At the HSE06 level, ullmannite-type BiIrTe shows an energy of formation of -0.42 eV per atom.

At the PBEsol level, Hf6C3N2O (No. 12) shows an energy of formation of -1.62 eV per atom.

At the r2SCAN level, SnCuBaSb (No. 63) shows an energy of formation of -0.58 eV per atom.

At the HSE06 level, La4Cs4SeS3Te4 (R3m) shows an energy of formation of -1.87 eV per atom.

At the r2SCAN level, PdSeS (No. 198) shows an energy of formation of -0.27 eV per atom.

According to r2SCAN, Al7Cu2Co5 (No. 123) has an energy of formation of -0.48 eV per atom.

According to PBEsol, LaIr2Al3 (Cmcm) has an energy of formation of -0.81 eV per atom.

According to MACE-MPA-0 (machine-learned potential), TiInAgCu2Se4 (No. 111) has an energy of formation of -0.44 eV per atom.

At the LDA level, Cu2SiSe3 (No. 44) (remark: doubtful: it includes the strain energy of another functional's geometry) shows an energy of formation of -0.27 eV per atom.

According to r2SCAN+SOC, Au4ZrSc5 (No. 123) (remark: doubtful: it includes the strain energy of another functional's geometry) has an energy of formation of -0.72 eV per atom.

At the r2SCAN level, Rh5NbMg4 (No. 123) shows an energy of formation of -0.52 eV per atom.

At the r2SCAN+SOC level, BaLaAu4 (P6/mmm) (remark: doubtful: it includes the strain energy of another functional's geometry) shows an energy of formation of -0.86 eV per atom.